Simulation summary

GdPd₃Si₂ (space group Imma)
functional: DFT-r2SCAN
density: 8.83 g/cm3
formation energy ΔEcp relative to the most competing phases: 82 meV/atom
atomisation energy per atom: 5.10 eV atom⁻¹
density of states at the Fermi energy: 0.42 per eV per atom

Sc₄Ni₇Si₆ (space group Im3̄m)
functional: DFT-PBE
ΔHf: -0.77 eV atom⁻¹

anti-CdCl2-type dicesium oxide
functional: DFT-r2SCAN
total magnetic moment per atom: 0.00 Bohr magnetons per atom

NbMo₃O₈ (space group P1)
functional: DFT-r2SCAN
average volume per atom: 11.2 Å3/atom